Task: estimate the r2SCAN result for Ca2MnPd3As4 [P-4m2].
Answer: minimum Pd–As interatomic distance 2.47 angstrom, minimum Mn–As interatomic distance 2.58 angstrom and minimum Ca–As interatomic distance 3.21 angstrom

Q: What does r2SCAN give for Ca$_4$Sr$_5$ [No. 139]?
A: The first-neighbor distance r(Sr–Sr) is 4.08 angstrom and the minimum Sr–Ca interatomic distance is 4.11 angstrom.

Task: estimate the r2SCAN+rVV10 result for CePrGeBr2 [P3m1].
Answer: minimum Ce–Ge interatomic distance 3.01 angstrom, minimum Pr–Ge interatomic distance 3.02 angstrom, minimum Ce–Br interatomic distance 3.05 angstrom and minimum Pr–Br interatomic distance 3.07 angstrom

Q: What does r2SCAN give for Pt$_2$Y$_6$C [No. 14]?
A: The minimum Y–C interatomic distance is 2.44 angstrom and the minimum Y–Pt interatomic distance is 2.83 angstrom.

Task: estimate the r2SCAN result for Na2YScO4 [P2/m].
Answer: minimum Sc–O interatomic distance 2.14 angstrom, minimum Y–O interatomic distance 2.25 angstrom and minimum Na–O interatomic distance 2.43 angstrom

Task: estimate the r2SCAN+rVV10 result for C$_8$H$_8$O$_3$ [No. 9].
Answer: minimum H–O interatomic distance 0.98 angstrom, minimum C–H interatomic distance 1.08 angstrom, minimum C–O interatomic distance 1.23 angstrom and first-neighbor distance r(C–C) 1.38 angstrom

Q: What does r2SCAN give for Zn$_3$NiY$_3$ [No. 44]?
A: The minimum Ni–Zn interatomic distance is 2.40 angstrom, the first-neighbor distance r(Zn–Zn) is 2.58 angstrom, the minimum Y–Ni interatomic distance is 2.77 angstrom and the minimum Y–Zn interatomic distance is 2.98 angstrom.

Q: What does r2SCAN give for Zn$_5$AuRh$_4$ [No. 123]?
A: The minimum Rh–Zn interatomic distance is 2.55 angstrom and the minimum Au–Zn interatomic distance is 2.72 angstrom.